DFT results

chalcopyrite magnesium silicon nitride (space group I-42d), neutral Si antisite on the N site, 32-site supercell by rSCAN -> total magnetic moment per cell 1 Bohr magnetons, maximum atom-resolved spin moment 0.241 Bohr magnetons
monoclinic W2ZnCdO8 (space group P2), F dopant on an O site (site 2 of 4), 12.5% F-doped by GGA-PBEsol -> total magnetic moment per cell 0.959 Bohr magnetons, maximum atom-resolved spin moment 0.553 Bohr magnetons
elemental silicon, neutral monovacancy, 32-site supercell by PBE+D2 (remark: doubtful: the moment doesn't fit the electron count, so bands are partly filled on this k-mesh) -> total magnetic moment per cell 0.640 Bohr magnetons, maximum atom-resolved spin moment 0.041 Bohr magnetons
WS2, V substituting for W in a sheet, under +0.5% of biaxial strain in its plane, 14.3% V by GGA-PBEsol (remark: doubtful) -> total magnetic moment per cell 0.333 Bohr magnetons, maximum atom-resolved spin moment 0.115 Bohr magnetons
monoclinic ZnCdMg2O4 (space group Cm), neutral Zn vacancy (site 1 of 2), 32-site supercell by r²SCAN -> total magnetic moment per cell 2 Bohr magnetons, maximum atom-resolved spin moment 0.331 Bohr magnetons
trigonal Ti3Sr2BaO9 (space group P-3m1), Cl dopant on an O site (site 2 of 2), 1-in-18 replacement by AM05 (remark: doubtful) -> total magnetic moment per cell 0.007 Bohr magnetons, maximum atom-resolved spin moment 0.002 Bohr magnetons
tetragonal niobyl arsenate (space group P4/nmm), Mo dopant on an As site, 1-in-4 replacement by LDA (remark: doubtful: the moment doesn't fit the electron count, so bands are partly filled on this k-mesh) -> total magnetic moment per cell 0.708 Bohr magnetons, maximum atom-resolved spin moment 0.161 Bohr magnetons
hexagonal MoWSe2Te2 (space group P-6m2), neutral W vacancy, 24-site supercell by rev-vdW-DF2 (remark: doubtful) -> total magnetic moment per cell 0.455 Bohr magnetons, maximum atom-resolved spin moment 0.086 Bohr magnetons